Computed values

Calculations on HfRh2Ga (space group I4/mmm) with HISS yield a lowest optical phonon at the zone centre (negative if imaginary) of 143.8 cm⁻¹.